First-principles data

Task: estimate the DD-PBE0 on HSE06 geometries result for a substitutional Ni impurity at the Ti site in anatase (titanium dioxide) (charge +1, spin 1/2, about Cs symmetry, nucleus: O with 1 Ni at 1.88 Å and 2 Ti at 1.96 to 1.99 Å, 2.6 Å from the atom with the most spin, mean of 2 alike) (remark: a lower, rearranged state exists).
Answer: isotropic ¹⁷O hyperfine coupling a -7.52 MHz, axial ¹⁷O hyperfine coupling b (A∥ = a + 2b) -6.56 MHz, quadrupole coupling eQVzz/h of ¹⁷O -6.89 MHz and net spin on the atom (in its Voronoi cell) 0.031 electrons

Task: estimate the r2SCAN+rVV10//rev-vdW-DF2 result for the decomposition of surface-bound CHNH to surface-bound CH and NH on aluminum-terminated NiAl(100) (remark: not checked against measurements).
Answer: reaction energy (each species adsorbed separately) -0.11 eV

Task: estimate the HISS + transition-state theory with a kT/h prefactor result for a Ge dangling bond (backed by two Si and one Ge) near the interface of SiO2 on relaxed Si0.25Ge0.75(001) (0.9 Å into the Si0.25Ge0.75 from interface 1, total charge 0, reaction: Ge-H + H′2 → Ge-H′ + HH′) (remark: one path at one site in one model; the same calculation in HSE06 missed its lab check).
Answer: log10 of the zero-point-corrected forward rate per second (at 125 °C) -27.5 and log10 of the zero-point-corrected forward rate per second (at 400 °C) -10.7

Q: What does r2SCAN+rVV10//rev-vdW-DF2 give for SiH2OC(CF3)(CHC(CF3)(O)) adsorbed on Ir(100) (remark: the same calculation in rev-vdW-DF2 missed its lab check)?
A: The formation energy (against H2O(g), CH4(g), SiH4(g), HF(g) and H2(g)) is 6.14 eV.

Q: What does DFT-HSE06 give for an O atom (bonded to 1 Si at 1.61 Å and 1 Zr at 2.04 Å with an angle of 104°; 4.4 Å from the defect's centre; 0.3 Å into the amorphous SiO2 from the interface) at an O vacancy with 2 Al in place of Zr and Hf beside it (charge -2; 0.8 Å into the orthorhombic Hf0.5Zr0.5O2 from the interface) in a stack of orthorhombic Hf0.5Zr0.5O2(100) on amorphous SiO2 (remark: one small model of the interface; the alloy is an ordered stand-in; includes a wider rearrangement of the stack; atoms move off their sites)?
A: The intrinsic-atomic-orbital (IAO) charge of O (ground state) is -0.85 e.

Task: estimate the DFT-r2SCAN result for diffusion of the interstitial N along the coincidence interface of Al3Sc(111) with O-terminated α-quartz SiO2(0001) (3:4 coincidence cell, rotation angle 30°, SiO2 strained by 1.7% and 1.7%) (remark: this method missed its lab check; an idealized interface; a lower structure may exist).
Answer: migration barrier (along [10-1]) 1.68 eV, migration barrier (along [-12-1]) 1.68 eV, migration barrier in the easiest direction minus the bulk's 0.61 eV and migration barrier in the easiest direction minus the bulk's, plus the segregation energy -1.24 eV

Q: What does r2SCAN+rVV10 give for EtSH adsorbed on bare amorphous HfO2 (coverage 0.84 per nm², intact) (remark: not checked against measurements; one small patch, and a learned potential made the glass; at best metastable, as a reacted form is lower in r2SCAN+rVV10)?
A: The adsorption energy (negative if bound) is -1.55 eV.

Task: estimate the r2SCAN+rVV10 result for the etch step *Zn + *OH + HF(g) + NH3(g) → *Zn-F + H2O(g) + NH3(g) (HF turning OH into H2O, with NH3 as the proton's relay, with its F going to Zn) on amorphous InGaZnO4 with an OH coverage of 6.9 nm⁻² (1.16 nm² surface cell) (remark: one patch of a glass that a learned potential made; the surface is metastable, as it has a lower form).
Answer: zero-point correction to the co-adsorption energy of both molecules before reaction 0.14 eV and zero-point correction to the reaction energy (from the separated reactants to the separated products) 0.01 eV

Task: estimate the r2SCAN on HSE06 geometries result for a substitutional Tc impurity at the Zr site in monoclinic zirconia (charge +2, spin 1/2, about C1 symmetry, nucleus: O with 1 Tc at 1.98 Å and 2 Zr at 2.12 to 2.13 Å, 1.98 Å from the atom with the most spin) (remark: in a test radical the isotropic part was over 25% off the all-electron value).
Answer: isotropic ¹⁷O hyperfine coupling a -1.91 MHz and axial ¹⁷O hyperfine coupling b (A∥ = a + 2b) -4.22 MHz

Q: What does DFT-r2SCAN give for cubic silicon carbide (SiC) (space group F-43m) (under uniaxial tension along [210], all other stress components relaxed)?
A: The true tensile stress (at 1% tensile strain) is 4.24 GPa, the true tensile stress (at 2.5% tensile strain) is 10.5 GPa, the true tensile stress (at 5% tensile strain) is 20.4 GPa, the true tensile stress (at 7.5% tensile strain) is 29.6 GPa, the true tensile stress (at 10% tensile strain) is 37.7 GPa and the true tensile stress (at 12.5% tensile strain) is 44.6 GPa.

Q: What does RPBE ΔSCF on r2SCAN+rVV10 geometries give for a surface Ru atom (bonded to O and 9 Ru, and to S of the adsorbate; 1.1 Å below the adsorbate-free surface's top heavy atom; one of 2 alike) beside intact adsorbed SO2 on (2×2)-O/Ru(0001) (0.25 ML, hcp hollow) (coverage 0.99 × 10¹⁴ cm⁻²)?
A: The core-level Ru 3d5/2 binding energy (from the Fermi level, calibrated to one measured line) is 280.03 eV and the core-level Ru 3d5/2 binding-energy shift (relative to the substrate's own line) is 0.04 eV.

Q: What does DFT-HSE06 give for a F interstitial in tetragonal MgZnSe2 (space group P-4m2) (ordered alloy)?
A: The distance from the F atom to its nearest neighbour, Mg (charge +1) is 1.88 Å.

Q: What does DFT-HSE06 give for Ca on Al's site next to Ge on Al's site in wurtzite AlN (space group P63mc) (in its lowest form at each charge) (remark: the pair may not be bound; not checked against measurements)?
A: The lowest principal value of the elastic dipole (positive if it expands the crystal) (charge -2, Fermi level at the valence band top) is 21.4 eV, the middle principal value of the elastic dipole (positive if it expands the crystal) (charge -2, Fermi level at the valence band top) is 32.9 eV and the highest principal value of the elastic dipole (positive if it expands the crystal) (charge -2, Fermi level at the valence band top) is 34.3 eV.

Task: estimate the RPBE//r2SCAN+rVV10 result for the reaction H* + Br* → HBr(g) (recombinative desorption) at neighbouring atoms of two dimers in one row (Ge-H and Sn-Br) on otherwise H-covered Ge(001)-2×1 (2.56 nm² cell) (remark: not checked against measurements).
Answer: reaction energy (to the separated products) 1.64 eV, reaction energy (to the adsorbed products, before desorption) 1.94 eV and desorption energy of the gaseous product -0.30 eV

Task: estimate the TASK result for the H interstitial at SiO2/polar GaN interfaces (1.5 Å into the amorphous SiO2 from interface 1, the Ga face, (0001), of GaN against SiO2, bonded to 1 O at charge +1, bonded to 1 Ga at charge -1) (remark: one site in one model; the H stays a proton, with its electrons on the stack's own atoms; the same calculation in HSE06 missed its lab check).
Answer: effective correlation energy U (charge 0) -1.01 eV

Task: estimate the r2SCAN+rVV10 on rev-vdW-DF2 geometries result for an ordered monolayer of the sulfonic acid C4H10O3S (R-SO3H → RSO3* + ½ H2, R = butyl) on bare RuAl(110) surface (packing density 3.19 molecules/nm², 2 per supercell) (remark: this kind of calculation missed its lab check; r2SCAN+rVV10's magnetism here may be an artefact; such changes were mostly too negative).
Answer: change in work function on coating -2.05 eV

Task: estimate the ωB97M-V/SMD//B3LYP-D4 with no outer waters result for [MoO2(C3H2O4)(C3H3O4)(H2O)]⁻(aq) (distorted octahedral, singlet, ligand bound by 3 carboxyl O, protonated at carboxyl O; ligand, in any protonation state: malonate).
Answer: HOMO energy -10.246 eV, LUMO energy (may be a diffuse state) -0.531 eV, continuum solvation energy -242.8 kJ/mol and dipole moment (about the center of mass) 7.10 D

Q: What does HSE06 at r2SCAN's lattice give for a substitutional B impurity at the Ga site next to a substitutional Mg impurity at the Ga site in zinc blende gallium arsenide (charge -1, Cs symmetry, local vibrational mode: the 2nd highest of 6)?
A: The harmonic wavenumber (64-site cell, one k-point) is 521 cm-1.

Task: estimate the r2SCAN+rVV10//rev-vdW-DF2 result for Al(Me-amd) adsorbed on Al/Cu-terminated η2-CuAl(001) (axes b < c < a) (Me-amd: N,N'-dimethylacetamidinate) (remark: the same calculation in rev-vdW-DF2 missed its lab check).
Answer: formation energy (against Al(s), CH4(g), NH3(g) and H2(g)) 3.36 eV

Q: What does HSE06+D3(BJ) give for a non-bridging O bonded to one Al, replaced by F, near the interface of a-Al2O3 on single-layer WSe2 (distance from interface 2 into the amorphous Al2O3: 1.0 Å) (remark: one site in one model; a nearby site is lower; a lower state of another sort isn't counted; includes a wider rearrangement of the stack; the defect moves or rebonds away from this site; not checked against measurements)?
A: The passivation reaction energy (negative if exothermic) exchanging atoms with F2 molecules and O2 molecules (Fermi level at mid-gap of monolayer WSe2) is -2.54 eV.

Q: What does r2SCAN+rVV10 give for the reaction O-Al(OiPr)2* + H2O → O-Al(OH)(OiPr)* + iPrOH (co-reactant's ligand exchange; following O-H* + Al(OiPr)3 → O-Al(OiPr)2* + iPrOH; the grafted Al is bonded to one O and one OH of the surface) on α-cristobalite SiO2(101) with a single-silanol surface concentration of 4.9 × 10¹⁴ cm⁻² (1.63 nm² supercell)?
A: The Al-O distance at the transition state (a bond that the reaction forms) is 1.81 Å, the H-O distance at the transition state (a bond that the reaction forms, shorter of two) is 1.14 Å, the H-O distance at the transition state (a bond that the reaction forms, longer of two) is 1.28 Å, the O-H distance at the transition state (a bond that the reaction breaks, shorter of two) is 1.14 Å, the O-H distance at the transition state (a bond that the reaction breaks, longer of two) is 1.31 Å and the Al-O distance at the transition state (a bond that the reaction breaks) is 1.84 Å.

Task: estimate the PBEsol on r2SCAN geometries result for an O vacancy (2.0 Å into the amorphous Al2O3 from the electrode's outer plane; nearest its centre are Al at 2.0 Å, O at 2.1 Å and Ta at 2.2 Å) in a stack of amorphous Al2O3 between TaN(001) electrodes with 4.8 more O per nm² (remark: atoms' shifts narrowly missed their lab check; one small model of the interface; the stack has a lower, rebuilt form; includes a wider rearrangement of the stack).
Answer: initial-state Al 2p binding-energy shift caused by the defect (one atom 2.0 Å from the defect's centre) -0.26 eV, initial-state O 1s binding-energy shift caused by the defect (one atom 2.1 Å from the defect's centre) 0.53 eV, initial-state Ta 4f binding-energy shift caused by the defect (one atom 2.2 Å from the defect's centre) -0.18 eV, initial-state O 1s binding-energy shift caused by the defect (one atom 2.4 Å from the defect's centre) -0.38 eV, initial-state N 1s binding-energy shift caused by the defect (one atom 2.7 Å from the defect's centre) -0.11 eV and initial-state N 1s binding-energy shift caused by the defect (one atom 2.8 Å from the defect's centre) 0.17 eV

Task: estimate the transition-state theory on RPBE with r2SCAN+rVV10's prefactor result for an isolated Mn adatom on Cu(110) (remark: the same calculation in r2SCAN+rVV10 missed its lab check on barriers; only a scale, as the barrier is under 3 kT).
Answer: rate per path of hopping in the easiest direction (400 °C) 1.7e+11 s⁻¹

Task: estimate the DFT-HSE06 result for a substitutional N impurity at the O site next to an Y vacancy in cubic yttrium oxide (space group Ia-3) (charge 0, spin 1, on the Y site with 6 O at a mean 2.28 Å, about C1 symmetry, nucleus: Y with 5 O at 2.16 to 2.29 Å and 1 N at 2.70 Å, 2.7 Å from the atom with the most spin) (remark: the isotropic part lacks core polarization).
Answer: isotropic ⁸⁹Y hyperfine coupling a -5.59 MHz and axial ⁸⁹Y hyperfine coupling b (A∥ = a + 2b) -1.16 MHz

Q: What does rev-vdW-DF2 give for an ordered monolayer of the thiol C11H25NS (R-SH → RS* + ½ H2, R = 11-aminoundecyl) on bare Rh(111) (4.02 molecules per nm², 1 per cell) (remark: this kind of calculation missed its lab check; such tilts were far too large)?
A: The tilt of the tails from the surface normal is 46 degrees.

Q: What does HSE06 ΔSCF give for a Si atom (bonded to 3 C at 1.84 to 1.87 Å and 1 O at 1.84 Å; 1.9 Å from the defect's centre; 2.3 Å into the 4H-SiC from the interface) at a C vacancy (charge +2; 2.2 Å into the 4H-SiC from the interface) in a stack of SiO2 on 4H-SiC(11-20) (remark: atoms' shifts narrowly missed their lab check; one small model of the interface; atoms move off their sites; the frozen core made Si's shifts 12% too large in test molecules)?
A: The core-level Si 2p binding-energy shift (relative to the mean line inside the 4H-SiC without the defect) is 1.87 eV.

Task: estimate the binary-encounter-Bethe (BEB) theory on G0W0 levels//ωB97X-D3(BJ) result for gaseous PbH (name: lead monohydride) (remark: not checked against measurements; too low, as an outer core shell is left out).
Answer: total electron-impact ionization cross section at 50 eV 5.97 Å², total electron-impact ionization cross section at 70 eV 5.54 Å², total electron-impact ionization cross section at 100 eV 4.83 Å², total electron-impact ionization cross section at 200 eV 3.29 Å², total electron-impact ionization cross section at 500 eV 1.73 Å² and total electron-impact ionization cross section at 1000 eV 0.998 Å²

Q: What does B3LYP-D4/C-PCM give for the second transition state in the aqueous cleavage of the Ge-Ge bond of Ge(GeH3)2(OH)-GeH3 (a cluster model of germanium) by F⁻ with NH4⁺ (3 further explicit waters, etchant at 1 mol/L, its parts already together, direct path with no adduct; at this point: H transfer)?
A: The Ge-Ge distance (bond to the leaving group) is 4.178 Å and the magnitude of the imaginary frequency is 1401 cm-1.

Q: What does TASK give for O_i point defect near the interface of a-Al2O3 on a-InGa3Zn2O8 (d = 5.4 Å from interface 1 into a-Al2O3, first shell: 1 Al / 1 O (charge 0), 3 Al (charge -2)) (remark: one site in one model; the same calculation in HSE06 missed its lab check)?
A: The effective correlation energy U (charge -1) is -1.03 eV.

Q: What does DFT-HSE06 give for the Ta-on-Mo substitutional defect in unsupported monolayer 2H-MoS2 subjected to 2% equibiaxial compression (remark: a lower bound, as the guest's own compounds aren't counted; not checked against measurements)?
A: The formation energy when neutral (Mo-rich, with Ta from bcc Ta) is -0.07 eV and the formation energy when neutral (S-rich, with Ta from bcc Ta) is -2.95 eV.

Q: What does DFT-r2SCAN give for C on O's site with added H near the interface of amorphous SiO2 on β-Ga2O3(-201) (3.2 Å into the β-Ga2O3 from interface 1) (remark: one site in one model; shallow levels aren't counted; the passivant doesn't stay bonded at the defect; includes a wider rearrangement of the stack; its depth differs with its charge)?
A: The stable charge with the Fermi level at the VBM of β-Ga2O3 is 7 e and the stable charge with the Fermi level at the CBM of β-Ga2O3 is -1 e.

Task: estimate the r2SCAN+rVV10 result for a shorted capacitor of tetragonal (P4mm) PbZr0.5Ti0.5O3 (001) between V(001) electrodes (16 cation planes thick, ending in (Zr,Ti)O2 below and PbO above, ordered alloy, bcc V strained to fit the film, single domain, polarized toward the top interface, planes counted from the interface that the polarization points away from) (remark: not checked against measurements; the electrode is strained by up to 5.3%).
Answer: density of states at the Fermi level in cation plane 7 8.3e-06 per eV per cation, density of states at the Fermi level in cation plane 8 4.9e-06 per eV per cation, density of states at the Fermi level in cation plane 9 2.5e-06 per eV per cation, density of states at the Fermi level in cation plane 10 3.9e-05 per eV per cation, density of states at the Fermi level in cation plane 11 3.6e-05 per eV per cation and density of states at the Fermi level in cation plane 12 0.00046 per eV per cation